Simulation summary

r²SCAN gives SrSb2B2O7 (space group No. 155) a bulk elastic modulus of 91 GPa. r²SCAN gives Cs2Cr3Se4 (space group No. 8) a bulk elastic modulus of 20 GPa. r²SCAN predicts that Cr4Co11H15 (space group No. 87) has a bulk elastic modulus of 145 GPa. r2SCAN+U gives MnInMoO4 (space group Imma) a bulk elastic modulus of 162 GPa. r²SCAN gives KIn5S8 (space group No. 12) a bulk elastic modulus of 43 GPa. r²SCAN gives CaPt3O6 (space group No. 65) a bulk elastic modulus of 207 GPa. r²SCAN gives V6Mo3C8 (space group No. 193) a bulk elastic modulus of 289 GPa. PBEsol gives NiPd3Cu2 (space group No. 65) a bulk elastic modulus of 191 GPa. r2SCAN+D4 gives AgSbSe2 (silver antimony selenide) (space group No. 166) a bulk elastic modulus of 67 GPa. r²SCAN gives Ni2Hf3Si2O4 (space group I4/mmm) a bulk elastic modulus of 196 GPa. r²SCAN predicts that Rb8Ba6Lu6PdTe7O42 (space group No. 148) has a bulk elastic modulus of 134 GPa. r²SCAN predicts that Ta5BN2 (space group No. 166) has a bulk elastic modulus of 288 GPa.